Calculated properties

Calculations on L10 FePt (P4/mmm) with r2SCAN meta-GGA yield a mean Fe on-site force constant of 116 N/m and a mean Pt on-site force constant of 192 N/m.